Computed values

With r2SCAN with half a core hole, we obtain for an O atom (neighbours Ga at 1.86 Å (which has 4 O), Ga at 1.93 Å (5 O), In at 2.06 Å (5 O); 3.76 Å from the defect) at an O vacancy (charge 0; the missing O was bonded to 3 Ga; nearest metals Ga at 1.5 Å, Ga at 1.6 Å, Ga at 2.3 Å, In at 3.5 Å and Ga at 3.7 Å) in a-In-Ga-O (cation ratio In:Ga = 1:5) (spectral broadening 1 eV, measured ZnO peak used as the energy calibration standard) (remark: such values missed their lab check; a learned potential made the glass) an E_onset (O K-edge, σ = 0.25 Mb) of 532.33 eV, a normalized first moment of the O K-edge XAS spectrum over 528–548 eV of 538.96 eV, a position of the 1st of 2 absorption peaks at the O K edge of 536.1 eV and a hν at the 2nd of 2 O K-edge absorption maxima of 540.9 eV.
Calculations on an O atom (of a hydroxyl; neighbours In at 2.18 Å (which has 6 O), In at 2.35 Å (6 O), In at 2.36 Å (6 O); H at 0.974 Å; 0.97 Å from the defect) at interstitial H (charge +1; as a hydroxyl; nearest metals In at 2.7 Å, In at 2.8 Å, In at 2.9 Å, In at 2.9 Å and In at 3.0 Å) in amorphous In-Ga-Zn oxide (In:Ga:Zn = 2:3:1) (1 eV broadening, energy scale calibrated to ZnO's measured peak) with r2SCAN with a full core hole (remark: such values missed their lab check; a learned potential made the glass) yield an E_onset (O K-edge, σ = 0.25 Mb) of 533.45 eV, a normalized first moment of the O K-edge XAS spectrum over 528–548 eV of 538.92 eV, a position of the 1st of 3 absorption peaks at the O K edge of 536.5 eV, a hν at the 2nd of 3 O K-edge absorption maxima of 538.7 eV and a position of the 3rd of 3 oxygen K-edge X-ray absorption peaks of 541.9 eV.